Computed values

rev-vdW-DF2 gives an ordered monolayer of the carboxylic acid C7H6O2 (R-COOH → RCOO* + ½ H2, R = phenyl) on clean Ti(0001) (areal density 3.37 nm⁻², 1-molecule supercell) (remark: not checked against measurements; r2SCAN+rVV10's magnetism here may be an artefact) a Φ<sub>bare</sub> of 4.58 eV.